Calculated properties

When the (010) surface of Rb2CuTaSe4 (Fddd) (17.3 Å film) is calculated with DFT-HSE06, the conduction band minimum below the vacuum level is 2.8 eV. When the (101) face of Ti3FeRh2 (P4/mmm, No. 123) (8.4 Å film) is calculated with DFT-r2SCAN, the mean NN distance is 2.487 Å, the height difference between the highest and lowest nuclei in the film is 7.336 Å and the minimum nearest-neighbour distance is 2.329 Å. When BaCo2O3 (P2/m, No. 10) is calculated with r2SCAN+rVV10, the mean atomic volume is 14 Å³/atom. When Co_Pt in PuPt2 (Fd-3m, No. 227) (1 in 16) is calculated with BEEF-vdW (remark: doubtful: it includes the strain energy of another functional's geometry), the substitution energy E_sub is 0.9 eV. We ran r2SCAN+rVV10 on v_Co (q = 0) (next to 6 Co and 6 Ni) in Co7Ni2 (P-31m, No. 162) (27-atom cell) and found that its mean density of states in a window of roughly ±0.4 eV centred on EF is 0.978 states/eV per atom, its DOS spin polarization near EF is -69.14 %, its net magnetic moment of the simulation cell (spin only) is 40.96 μB and its maximum local spin moment is 1.993 μB. We ran DFT-PBEsol on AuCu3-type YTl3 (Pm-3m, No. 221) and found that its mean density of states in a window of roughly ±0.4 eV centred on EF is 0.456 states/eV per atom. When Fe2Ni5 (R-3m, No. 166) is calculated with DFT-PBEsol, the polycrystalline transverse sound velocity is 3.288 km s⁻¹ and the elastic Debye temperature θD is 498.1 K. When Be substituting for Al in C11b Cr2Al (I4/mmm) (1 in 9) is calculated with BLYP, the mean density of states in a window of roughly ±0.4 eV centred on EF is 0.783 states/eV per atom. We ran DFT-HSE06 on Ca2SiO4 (C2/c, No. 15) and found that its minimum nearest-neighbour distance is 1.628 Å. We ran DFT-HSE06 on Cd substituting for Ga in InGa2Al2P5 (I-4m2) (1 in 6) and found that its substitution energy E_sub is 1.9 eV. We ran DFT-PBEsol on the (110) face of CsCl-type SmTl (11.0 Å film) and found that its mean NN distance is 3.325 Å, its height difference between the highest and lowest nuclei in the film is 8.450 Å and its minimum nearest-neighbour distance is 3.278 Å. When Li_Au in Sr2Pt3AuSi4 (P-4m2, No. 115) (1 in 4) is calculated with vdW-DF-cx, the mean density of states in a window of roughly ±0.4 eV centred on EF is 0.428 states/eV per atom. When TaB2 (I41/amd) is calculated with PET-MAD-S 1.6 (machine-learned potential), the ΔHf is -0.7 eV per atom. In the lab, TaB2 (hexagonal, P6/mmm) shows a formation enthalpy of -209.3 kJ/mol. When the (010) face of HfZrGe2 (Pmc2_1, No. 26) (10.7 Å film) is calculated with DFT-HSE06 (remark: doubtful: it includes the strain energy of another functional's geometry), the surface formation energy is 2.3 J m-2. When Pd_Pt in Nb2Mn3Pt (R-3m, No. 166) (1 in 4) is calculated with r2SCAN+rVV10, the substitution energy E_sub is 0.9 eV. We ran DFT-HSE06 on v_W (q = 0) (site 3 of 4) in Ti2W4CN5 (P3m1, No. 156) (48-atom cell, from the pure elements) (remark: doubtful: it includes the strain energy of another functional's geometry) and found that its energy of formation is 0.0 eV. When Cu_Ni (q = 0) in NiCu5 (Amm2, No. 38) (36-atom cell, Ni-rich) is calculated with DFT-PBEsol, the energy of formation is -0.1 eV. When O_C (next to 6 Hf) in Hf4Zr3C2N5 (I4mm, No. 107) (10% O) is calculated with DFT-r2SCAN, the mean density of states in a window of roughly ±0.4 eV centred on EF is 0.273 states/eV per atom. We ran DFT-r2SCAN on the (100) face of YPt2Cu (I4/mmm, No. 139) (4.1 Å film) and found that its surface formation energy is 1.6 J m-2. We ran SG4 on Zn substituting for Mg (site 3 of 3) in Mg5Y3 (Cmmm) (1 in 20) (remark: doubtful: it includes the strain energy of another functional's geometry) and found that its substitution energy E_sub is -0.4 eV. We ran MS0 on the (010) face of ZrTi2WN2 (Amm2, No. 38) (10.4 Å film) and found that its mean density of states in a window of roughly ±0.2 eV centred on EF is 0.664 states/eV per atom. When the (100) face of BaMnPF (P4/nmm, No. 129) (7.9 Å film) is calculated with DFT-r2SCAN, the net magnetization is 1.0 μ_B/atom. When the (11-20) face of LaAuAs (P6_3/mmc, No. 194) (4.4 Å film) is calculated with DFT-r2SCAN, the mean density of states in a window of roughly ±0.2 eV centred on EF is 0.474 states/eV per atom. We ran r2SCAN+rVV10 on Hg_Cu (site 2 of 3) in Ag3Cu3P2S8 (P1, No. 1) (1 in 6) and found that its net magnetic moment of the simulation cell (spin only) is 0.936 μB and its maximum local spin moment is 0.203 μB. We ran HSE06+D3 on an isolated sheet of HfSn4SSe9 (Cm, No. 8) (1 layer) (remark: doubtful) and found that its conduction band minimum below the vacuum level is 5.3 eV. We ran DFT-r2SCAN on AgAu3Hg2O8 (P-1, No. 2) and found that its directional harmonic mean hole mass ⟨1/mh*⟩⁻¹ is 2.564 mₑ and its ΔH_mix relative to Ag2HgO4 (I41/a) and Au2HgO4 (I41/a) is -3.831 meV per atom. We ran DFT-PBEsol on the (110) surface of TiCo2Al3 (P4/mmm) (4.0 Å film) (remark: doubtful) and found that its net magnetization is 0.1 μ_B/atom. We ran DFT (LDA) on Mo_As in tetragonal Cu3AsS4 (1 in 4) and found that its mean density of states in a window of roughly ±0.4 eV centred on EF is 0.254 states/eV per atom. When Bi_Pt in B20 PtAl (P2_13, No. 198) (1 in 16) is calculated with DFT-PBEsol, the substitution energy E_sub is 4.8 eV. When the (101) face of TaNb2Mo3 (P4/mmm, No. 123) (6.1 Å film) is calculated with DFT-HSE06 (remark: doubtful: it includes the strain energy of another functional's geometry), the surface formation energy is 3.3 J m-2. We ran DFT-HSE06 on the (10-10) face of Ba2MgF6 (P-3m1, No. 164) (19.9 Å film) and found that its calculated bandgap is 6.7 eV. We ran DFT-HSE06 on Cu_Ni (next to 4 B, 6 Co, 1 Fe and 4 Ni) in FeCo4Ni3B4 (Amm2, No. 38) (1 in 9) (remark: doubtful: the cells may be in different spin or electronic states, so their differences needn't come from the stated change) and found that its mean density of states in a window of roughly ±0.4 eV centred on EF is 0.199 states/eV per atom, its DOS spin polarization near EF is -11.33 % and its net magnetic moment of the simulation cell (spin only) is 27.67 μB.